Simulation summary

orthorhombic MgMnO$_4$Sn (space group Imma, No. 74); r2SCAN+U; C44: 84.1 GPa; C55: 69.1 GPa; C66: 43.0 GPa
tetragonal Mn$_3$TaTi$_2$ (space group P4/mmm, No. 123); DFT (r2SCAN); ΔE$_f$: -0.12 eV/atom
monoclinic Au$_2$CuZn$_8$ (space group C2/m, No. 12); DFT (r2SCAN); intensity reflection coefficient at 450 nm: 64 %; intensity reflection coefficient at 550 nm: 66 %; intensity reflection coefficient at 633 nm: 76 %; intensity reflection coefficient at 650 nm: 78 %
tetragonal AuPd$_2$Ti (space group P4/mmm, No. 123); DFT (r2SCAN); intensity reflection coefficient at 450 nm: 60 %; intensity reflection coefficient at 550 nm: 52 %; intensity reflection coefficient at 633 nm: 57 %; intensity reflection coefficient at 650 nm: 56 %